Calculated properties

compound; case; method; remark; initial-state O 1s binding energy relative to the average for oxygen in the defect-free film [eV]; initial-state ΔBE(O 1s) vs. the same atom without the defect [eV]
am-InGaZnO4; "O atom (bonded to 2 In, 1 Ga and 1 Zn; 2.86 Å from the defect) at interstitial H (charge +1; as a hydroxyl; nearest metals In at 2.5 Å, In at 2.7 Å, Ga at 2.7 Å, Ga at 2.9 Å and In at 3.1 Å)"; r2SCAN; "not checked against measurements; a learned potential made the glass; without the cell's charged background, about 0.2 eV higher per unit of positive charge; with the core hole its sign may differ"; 0.22; 0.11